DFT results

According to r²SCAN, Ba2Pd (space group Pnnm) has an average Bader charge of Ba of 0.89 e and an average Bader charge of Pd of -1.77 e.